Computed values

With r²SCAN, we obtain for hexagonal ScCu2In (P63/mmc) an interband ε2 (3 eV) of 18 and an interband ε2 (5 eV) of 11.
Calculations on Ca4RhSn8 (Pmm2) with r²SCAN yield an interband ε2 (3 eV) of 9.5 and an interband ε2 (5 eV) of 5.4.
Calculations on Ba2AgGa2 (C2/m) with r²SCAN yield an interband ε2 (0.5 eV) of 41, an interband ε2 (0.75 eV) of 42, an interband ε2 (1 eV) of 31, an interband ε2 (1.25 eV) of 22, an interband ε2 (1.5 eV) of 20 and an interband ε2 (2 eV) of 13.
With r²SCAN, we obtain for Mg3AgGa12 (P4/mmm) an interband ε2 (0.5 eV) of 139, an interband ε2 (0.75 eV) of 144, an interband ε2 (1 eV) of 119, an interband ε2 (1.25 eV) of 66, an interband ε2 (1.5 eV) of 37 and an interband ε2 (2 eV) of 17.
Calculations on hexagonal LaNi3PtB (P6/mmm) with r²SCAN yield an interband ε2 (3 eV) of 15 and an interband ε2 (5 eV) of 7.3.
With r²SCAN, we obtain for monoclinic BaNi3Ge2 (C2/m) an interband ε2 (0.5 eV) of 89, an interband ε2 (0.75 eV) of 48, an interband ε2 (1 eV) of 28, an interband ε2 (1.25 eV) of 23, an interband ε2 (1.5 eV) of 17 and an interband ε2 (2 eV) of 11.
Calculations on tetragonal LaSc5Rh4 (P4/mmm) with r²SCAN yield an interband ε2 (3 eV) of 7.2 and an interband ε2 (5 eV) of 11.
Calculations on WPd7 (I4/mmm) with r²SCAN yield an interband ε2 (0.5 eV) of 102, an interband ε2 (0.75 eV) of 63, an interband ε2 (1 eV) of 68, an interband ε2 (1.25 eV) of 61, an interband ε2 (1.5 eV) of 49 and an interband ε2 (2 eV) of 28.
With r2SCAN+rVV10, we obtain for rhombohedral LaYAsS (R3m) an interband ε2 (3 eV) of 5.6 and an interband ε2 (5 eV) of 7.6.
With r²SCAN, we obtain for rhombohedral MgNi4P2 (R-3m) an interband ε2 (3 eV) of 8.9 and an interband ε2 (5 eV) of 6.2.
With r²SCAN, we obtain for tetragonal HfTiPd (P4/nmm) an interband ε2 (3 eV) of 14 and an interband ε2 (5 eV) of 9.6.
Calculations on orthorhombic Sr6Zn5Al (Cmmm) with r²SCAN yield an interband ε2 (0.5 eV) of 68, an interband ε2 (0.75 eV) of 45, an interband ε2 (1 eV) of 20, an interband ε2 (1.25 eV) of 12, an interband ε2 (1.5 eV) of 11 and an interband ε2 (2 eV) of 12.
Calculations on Mg3Cu4Ge2 (P-62m) with r²SCAN yield an interband ε2 (0.5 eV) of 85, an interband ε2 (0.75 eV) of 39, an interband ε2 (1 eV) of 24, an interband ε2 (1.25 eV) of 29, an interband ε2 (1.5 eV) of 26 and an interband ε2 (2 eV) of 23.
With r²SCAN, we obtain for Sr3Mg3Ag8 (Immm) an interband ε2 (3 eV) of 3.0 and an interband ε2 (5 eV) of 3.2.
With r²SCAN, we obtain for HfRh2Ag (P4/mmm) an interband ε2 (3 eV) of 25 and an interband ε2 (5 eV) of 10.
Calculations on tetragonal NbZnGa2 (P4/mmm) with r²SCAN yield an interband ε2 (3 eV) of 14 and an interband ε2 (5 eV) of 17.
With r²SCAN, we obtain for Li2Ga (Cmcm) an interband ε2 (0.5 eV) of 13, an interband ε2 (0.75 eV) of 10, an interband ε2 (1 eV) of 8.9, an interband ε2 (1.25 eV) of 8.0, an interband ε2 (1.5 eV) of 8.5 and an interband ε2 (2 eV) of 13.
With r²SCAN, we obtain for tetragonal FeNi2CuN (P4/mmm) an interband ε2 (3 eV) of 10 and an interband ε2 (5 eV) of 10.
With r²SCAN, we obtain for Cu3Al (I4/mmm) an interband ε2 (3 eV) of 13 and an interband ε2 (5 eV) of 7.0.
With r2SCAN+rVV10, we obtain for AsP2 (C2/m) an interband ε2 (3 eV) of 11 and an interband ε2 (5 eV) of 13.
With r²SCAN, we obtain for Y3Mg3Cu2Au (P-62m) an interband ε2 (3 eV) of 8.6 and an interband ε2 (5 eV) of 5.7.
Calculations on orthorhombic Y3Cu2Ga7 (Cmmm) with r²SCAN yield an interband ε2 (3 eV) of 14 and an interband ε2 (5 eV) of 8.3.
Calculations on monoclinic CaPd2Bi2 (P21/m) with r²SCAN yield an interband ε2 (3 eV) of 11 and an interband ε2 (5 eV) of 6.4.
Calculations on tetragonal RuZnSi4 (I4/mcm) with r²SCAN yield an interband ε2 (3 eV) of 24 and an interband ε2 (5 eV) of 19.
With r²SCAN, we obtain for orthorhombic Nb12SnSb3 (Pmmm) an interband ε2 (3 eV) of 22 and an interband ε2 (5 eV) of 9.2.
With r²SCAN, we obtain for ZrRh2Pd (P4/mmm) an interband ε2 (3 eV) of 30 and an interband ε2 (5 eV) of 9.2.
Calculations on tetragonal Pd9ZnBi2 (P4/mmm) with r²SCAN yield an interband ε2 (0.5 eV) of 44, an interband ε2 (0.75 eV) of 48, an interband ε2 (1 eV) of 57, an interband ε2 (1.25 eV) of 48, an interband ε2 (1.5 eV) of 47 and an interband ε2 (2 eV) of 36.
With r2SCAN+rVV10, we obtain for La2LuSe3 (P-3m1) an interband ε2 (3 eV) of 1.7 and an interband ε2 (5 eV) of 6.9.
With r²SCAN, we obtain for Hf3ZrMn2 (P4/mmm) an interband ε2 (0.5 eV) of 76, an interband ε2 (0.75 eV) of 57, an interband ε2 (1 eV) of 45, an interband ε2 (1.25 eV) of 42, an interband ε2 (1.5 eV) of 27 and an interband ε2 (2 eV) of 19.
Calculations on tetragonal IrAl5 (I4/mcm) with r²SCAN yield an interband ε2 (3 eV) of 21 and an interband ε2 (5 eV) of 11.
Calculations on tetragonal Y2ZnGa (P4/mmm) with r²SCAN yield an interband ε2 (3 eV) of 16 and an interband ε2 (5 eV) of 5.3.
With r²SCAN, we obtain for orthorhombic PdPtGa (Pnma) an interband ε2 (0.5 eV) of 37, an interband ε2 (0.75 eV) of 43, an interband ε2 (1 eV) of 35, an interband ε2 (1.25 eV) of 32, an interband ε2 (1.5 eV) of 30 and an interband ε2 (2 eV) of 22.